Computed values

Compound  Symmetry  System  Method  Average electron effective mass [m0]
Sn2ZrS5Se  P3m1  on the lattice of Sn2PtS5Se  GLLB-SC  0.62